Simulation summary

Ag2CdGeSSe3 (Amm2) by DFT-r2SCAN -> orientationally averaged effective hole mass (harmonic average) 0.192 mₑ, energy relative to the Cm ordering 2.421 meV atom⁻¹
Ag2BiPd5 (I4/mmm) by DFT-PBEsol -> volume 16.1 Å3/atom
In3Sb2As (I-4m2) by MACE-MPA-0 (machine-learned potential) (remark: without LO-TO splitting) -> maximum zone-center phonon frequency (no LO-TO splitting) 194 cm⁻¹
Al3Nb2Ni (R-3m) by DFT-r2SCAN -> incompressibility 170 GPa
Al3SbO7 (R3m) by DFT-PBEsol -> Debye temperature (elastic) 585.8 K
CaCoFeGe2 (I-4m2), on the lattice of CaIrFeGe2 by DFT-r2SCAN -> calculated energy gap 0.00 eV
barium metasilicate (P212121), +2.4% biaxial strain in the (001) plane, other dimensions held by DFT-HSE06 -> calculated minimum direct band gap 6.244 eV, median optical transition energy 12.98 eV
Br3HgK (Pm-3m) by DFT-r2SCAN -> VRH Poisson's ratio 0.356, longitudinal wave speed c_L in a polycrystal 2.928 km/s, transverse wave speed c_T in a polycrystalline solid 1.383 km/s, Debye temperature (elastic) 142.7 K